First-principles data

When Co5O8 (cobalt oxide) (F-43m) is calculated with DFT (PBEsol), the net spin moment is 0.4 Bohr magnetons per atom.
We ran r2SCAN meta-GGA on PbGeAs2 (I-42d) (at 1 GPa) and found that its volume change is -2.722 %.
When HfTiMo2O10 (hafnium titanium molybdenum oxide) (P-1) (under uniaxial strain of +0.8% in the [001] direction) is calculated with r2SCAN meta-GGA (remark: doubtful), the hole effective mass (harmonic mean over directions) is 0.657 m₀.
We ran N12-SX on Na2YBiTe4 (sodium yttrium bismuth telluride) (P2/m) (remark: doubtful) and found that its electron effective mass m* is 0.20 m₀.